## nitrogen interstitial close to the SiO₂/Si₃N₄ interface, 1.1 Å into the amorphous SiO2 from interface 2, bonded to 1 N + 1 Si at charge +1, bonded to 3 Si at charge -3
HISS results
remark: one site in one model; a metastable level in HSE06; the same calculation in HSE06 missed its lab check
0/-1 trap level above the valence band edge of amorphous Si₃N₄: 0.95 eV